Calculated properties

orthorhombic SnZnMg (space group Cmc2₁) / GAM (remark: doubtful) / density of states N(E) averaged over approximately EF ± 0.4 eV 0.305 states/eV per atom
W2Rh9Ga (space group P4/mmm), Si substituting for Ga, 1 in 4 / HSE / density of states N(E) averaged over approximately EF ± 0.4 eV 0.392 states/eV per atom
cubic Ir₇Mo (space group Fm-3m), Ni substitutional on Ir (Ni_Ir) (next to 10 Ir and 2 Mo), 1 in 28 / GGA-PBEsol / density of states N(E) averaged over approximately EF ± 0.4 eV 0.816 states/eV per atom
hexagonal In₃Zr₅ (space group P6₃/mcm), neutral vacancy on the Zr sublattice (V_Zr) (8-fold site), 32-atom cell / DFT-LDA / density of states N(E) averaged over approximately EF ± 0.4 eV 1.133 states/eV per atom
orthorhombic WP₂, Zn substitutional on W (Zn_W), 1 in 12 / HSE12s / density of states N(E) averaged over approximately EF ± 0.4 eV 0.155 states/eV per atom
Ti5Se4 (space group I4/m), Ce substituting for Ti (12-fold site), 1 in 15 / r²SCAN / density of states N(E) averaged over approximately EF ± 0.4 eV 0.684 states/eV per atom
monoclinic W₄NbS₈Se₂ (space group Cm) / optB88-vdW / density of states N(E) averaged over approximately EF ± 0.4 eV 0.267 states/eV per atom
full-Heusler AlCo₂Mn / GGA-PBEsol / density of states N(E) averaged over approximately EF ± 0.4 eV 0.712 states/eV per atom / spin polarization around the Fermi energy 68.18 % / highest spin moment of any atom 2.602 μ_B
tetragonal Ag₂HfCaSb₄ (space group P4mm), neutral Ca self-interstitial (Caᵢ), 32-atom cell / GGA-PBEsol / density of states N(E) averaged over approximately EF ± 0.4 eV 0.312 states/eV per atom
tetragonal GaFeHf₄ (space group P4/mcc) / r²SCAN / density of states N(E) averaged over approximately EF ± 0.4 eV 0.955 states/eV per atom
tetragonal Al₆CrHf (space group P4/mmm), neutral antisite Cr on the Hf sublattice (Cr_Hf), 32-atom cell / GGA-PBEsol (remark: doubtful) / density of states N(E) averaged over approximately EF ± 0.4 eV 0.440 states/eV per atom / spin polarization around the Fermi energy 2.71 % / total magnetic moment per cell 5.862 μ_B / highest spin moment of any atom 1.890 μ_B
tetragonal Bi₃Ti₂Cu (space group P-4m2) / DFT-LDA / density of states N(E) averaged over approximately EF ± 0.4 eV 0.806 states/eV per atom
tetragonal PtWNb₆ (space group I4/mmm), neutral antisite Pt on the W sublattice (Pt_W), 32-atom cell / GGA-PBEsol / density of states N(E) averaged over approximately EF ± 0.4 eV 0.831 states/eV per atom
HfNbTe4 (space group P-3m1), Bi substituting for Nb, 1 in 4 / r²SCAN / density of states N(E) averaged over approximately EF ± 0.4 eV 0.394 states/eV per atom
orthorhombic ordered V₇W₀.₅Mo₀.₅ (space group Cmmm) / OFR2 / density of states N(E) averaged over approximately EF ± 0.4 eV 1.460 states/eV per atom
LaPd2GaGe (space group P4/nmm) / optB88-vdW / density of states N(E) averaged over approximately EF ± 0.4 eV 0.663 states/eV per atom